With MACE-MPA-0 (machine-learned potential), we obtain for NpCuAsO in P4/nmm a shear modulus (Hill average) of 45.26 GPa, a Young's modulus (Hill average) of 117.3 GPa, an elastic constant C11 of 177.4 GPa, an elastic constant C12 of 49.61 GPa, an elastic constant C13 of 76.60 GPa and an elastic constant C33 of 112.4 GPa.
With PET-MAD-S 1.6 (machine-learned potential), we obtain for ScInSn in Cmcm a shear modulus (Hill average) of 35.22 GPa, a Young's modulus (Hill average) of 88.16 GPa, a Poisson's ratio (Hill average) of 0.252, a longitudinal speed of sound in a polycrystal of 3.994 km/s, a transverse speed of sound in a polycrystal of 2.301 km/s and an elastic Debye temperature of 266.8 K.
With DFT (r2SCAN), we obtain for ordered Mg₀.₂Hg₀.₈S₀.₆Se₀.₄ in R3m a shear modulus (Hill average) of 14.94 GPa, a Young's modulus (Hill average) of 41.06 GPa, an elastic constant C11 of 79.18 GPa, an elastic constant C12 of 43.90 GPa, an elastic constant C13 of 39.51 GPa and an elastic constant C33 of 86.69 GPa.
With MACE-MPA-0 (machine-learned potential), we obtain for La₆As₃PSe₂ in C2/m a shear modulus (Hill average) of 39.55 GPa, a Young's modulus (Hill average) of 99.18 GPa, a Poisson's ratio (Hill average) of 0.254, a longitudinal speed of sound in a polycrystal of 4.481 km/s, a transverse speed of sound in a polycrystal of 2.574 km/s and an elastic Debye temperature of 277.3 K.
Calculations on Mg₃LuTi₂N₃O₃ in C2/m with SevenNet-0 (machine-learned potential) yield a shear modulus (Hill average) of 96.32 GPa, a Young's modulus (Hill average) of 249.0 GPa, a Poisson's ratio (Hill average) of 0.292, a longitudinal speed of sound in a polycrystal of 7.576 km/s, a transverse speed of sound in a polycrystal of 4.103 km/s and an elastic Debye temperature of 622.8 K.
Calculations on ordered In₀.₆Ga₀.₄As₀.₂Sb₀.₈ in Imm2 with PET-MAD-S 1.6 (machine-learned potential) yield a shear modulus (Hill average) of 25.07 GPa, a Young's modulus (Hill average) of 63.86 GPa, a Poisson's ratio (Hill average) of 0.274, a Vickers hardness (empirical estimate) of 3.786 GPa, a longitudinal speed of sound in a polycrystal of 3.797 km/s and a transverse speed of sound in a polycrystal of 2.120 km/s.
Calculations on Cu₃Co₂PtNi₂ intermetallic in Fmmm with EAM (force field) yield a shear modulus (Hill average) of 67.19 GPa, a Young's modulus (Hill average) of 179.0 GPa, a Poisson's ratio (Hill average) of 0.332, a longitudinal speed of sound in a polycrystal of 4.863 km/s, a transverse speed of sound in a polycrystal of 2.440 km/s and an elastic Debye temperature of 361.8 K.
With PET-OMat-S (machine-learned potential), we obtain for Ga2Al4N5P in P3m1 a shear modulus (Hill average) of 87.28 GPa, a Young's modulus (Hill average) of 219.5 GPa, an elastic constant C11 of 259.6 GPa, an elastic constant C12 of 87.24 GPa, an elastic constant C13 of 89.41 GPa and an elastic constant C33 of 311.3 GPa.
With MACE-MPA-0 (machine-learned potential), we obtain for lead cadmium telluride (Pb₃Cd₂Te₅) in R-3m a shear modulus (Hill average) of 15.65 GPa, a Young's modulus (Hill average) of 41.69 GPa, an elastic constant C11 of 59.73 GPa, an elastic constant C12 of 33.52 GPa, an elastic constant C13 of 30.58 GPa and an elastic constant C33 of 63.39 GPa.
Calculations on Ru₅CoPd₃Pt intermetallic in Pmm2 with MACE-MPA-0 (machine-learned potential) yield a shear modulus (Hill average) of 118.5 GPa, a Young's modulus (Hill average) of 305.9 GPa, a Poisson's ratio (Hill average) of 0.291, a longitudinal speed of sound in a polycrystal of 5.632 km/s, a transverse speed of sound in a polycrystal of 3.057 km/s and an elastic Debye temperature of 420.1 K.
With GFN1-xTB (tight binding), we obtain for ZrIr₇ intermetallic in Fm-3m a shear modulus (Hill average) of 94.64 GPa, a Young's modulus (Hill average) of 240.4 GPa, an elastic constant C11 of 271.2 GPa, an elastic constant C12 of 125.4 GPa, an elastic constant C44 of 112.7 GPa and a Poisson's ratio (Hill average) of 0.270.
Calculations on Ba3Al3CdAu4 in Cm with PET-MAD-S 1.6 (machine-learned potential) yield a shear modulus (Hill average) of 19.66 GPa, a Young's modulus (Hill average) of 50.17 GPa, a Poisson's ratio (Hill average) of 0.276, a longitudinal speed of sound in a polycrystal of 2.761 km/s, a transverse speed of sound in a polycrystal of 1.536 km/s and an elastic Debye temperature of 173.6 K.
With PET-MAD-S 1.6 (machine-learned potential), we obtain for Cs₂SnCl₅Br in I4mm a shear modulus (Hill average) of 6.18 GPa, a Young's modulus (Hill average) of 15.72 GPa, an elastic constant C11 of 20.79 GPa, an elastic constant C12 of 4.81 GPa, an elastic constant C13 of 9.10 GPa and an elastic constant C33 of 16.28 GPa.
With PET-OMat-S (machine-learned potential), we obtain for Pd₃Ag₂Cu₂ intermetallic in C2/m a shear modulus (Hill average) of 38.63 GPa, a Young's modulus (Hill average) of 105.6 GPa, a Poisson's ratio (Hill average) of 0.367, a longitudinal speed of sound in a polycrystal of 4.197 km/s, a transverse speed of sound in a polycrystal of 1.923 km/s and an elastic Debye temperature of 261.4 K.
With DFT (PBEsol), we obtain for Ag₂MgCl₂Br₂ in Cmmm a shear modulus (Hill average) of 10.31 GPa, a Young's modulus (Hill average) of 28.21 GPa, a Poisson's ratio (Hill average) of 0.368, a longitudinal speed of sound in a polycrystal of 3.232 km/s and a transverse speed of sound in a polycrystal of 1.476 km/s.
Calculations on Au2InSn in R-3m with MACE-MPA-0 (machine-learned potential) (remark: doubtful: it relaxed to a cell whose proportions differ from the given one's by over 8%) yield a shear modulus (Hill average) of 8.84 GPa, a Young's modulus (Hill average) of 25.16 GPa, an energy relative to the Pmmn structure of 51.32 meV/atom, a Poisson's ratio (Hill average) of 0.424, a longitudinal speed of sound in a polycrystal of 2.474 km/s and a transverse speed of sound in a polycrystal of 0.901 km/s.
With MEAM (force field), we obtain for Pd in Fm-3m a shear modulus (Hill average) of 49.77 GPa, a Young's modulus (Hill average) of 137.7 GPa, an energy relative to the P63/mmc structure of -10.16 meV/atom, a Poisson's ratio (Hill average) of 0.383, a longitudinal speed of sound in a polycrystal of 4.673 km/s and a transverse speed of sound in a polycrystal of 2.035 km/s. Experiment gives Pd (Fm-3m) a shear modulus of 43 GPa (polycrystal), a Young's modulus of 112 GPa (fcc, 298 K), a Poisson's ratio of 0.39 (fcc), a longitudinal speed of sound of 4.64 km/s (cubic, 0 K) and a transverse speed of sound of 1900 m/s (fcc).
Calculations on Cu2In3Au2 in C2/m with PET-MAD-S 1.6 (machine-learned potential) yield a shear modulus (Hill average) of 23.80 GPa, a Young's modulus (Hill average) of 65.39 GPa, a Poisson's ratio (Hill average) of 0.374, a longitudinal speed of sound in a polycrystal of 3.253 km/s, a transverse speed of sound in a polycrystal of 1.461 km/s and an elastic Debye temperature of 185.8 K.
Calculations on zirconium molybdenum tin sulfide (ZrMoSn₂S₈) in C2/m with PET-MAD-S 1.6 (machine-learned potential) yield a shear modulus (Hill average) of 25.13 GPa, a Young's modulus (Hill average) of 62.07 GPa, a Poisson's ratio (Hill average) of 0.235, a longitudinal speed of sound in a polycrystal of 4.236 km/s, a transverse speed of sound in a polycrystal of 2.493 km/s and an elastic Debye temperature of 287.9 K.
Calculations on NiCu₆In intermetallic in P-6m2 with PET-OMat-S (machine-learned potential) yield a shear modulus (Hill average) of 38.53 GPa, a Young's modulus (Hill average) of 105.6 GPa, an elastic constant C11 of 186.2 GPa, an elastic constant C12 of 126.4 GPa, an elastic constant C13 of 93.05 GPa and an elastic constant C33 of 231.0 GPa.
With PET-MAD-S 1.6 (machine-learned potential), we obtain for IrRh7 in Fm-3m a shear modulus (Hill average) of 156.3 GPa, a Young's modulus (Hill average) of 388.7 GPa, an elastic constant C11 of 411.4 GPa, an elastic constant C12 of 172.6 GPa, an elastic constant C44 of 187.2 GPa and a Poisson's ratio (Hill average) of 0.243.
With PET-OMAD-S+D3(BJ) (machine-learned potential), we obtain for gallium aluminum sulfide (GaAlS₃) in Cmc2₁ a shear modulus (Hill average) of 30.43 GPa, a Young's modulus (Hill average) of 76.70 GPa and a Poisson's ratio (Hill average) of 0.260.
Calculations on Sr₃Lu₂O₅Te in P4/mmm with DFT (PBEsol) yield a shear modulus (Hill average) of 35.76 GPa, a Young's modulus (Hill average) of 93.79 GPa, an elastic constant C11 of 151.1 GPa, an elastic constant C12 of 103.0 GPa and an elastic constant C13 of 43.39 GPa.
With SevenNet-0 (machine-learned potential), we obtain for hafnium magnesium titanium arsenide (HfMgTi₂As₂) in I4mm a shear modulus (Hill average) of 23.47 GPa, a Young's modulus (Hill average) of 66.22 GPa, an elastic constant C11 of 158.6 GPa, an elastic constant C12 of 103.0 GPa, an elastic constant C13 of 100.2 GPa and an elastic constant C33 of 193.1 GPa.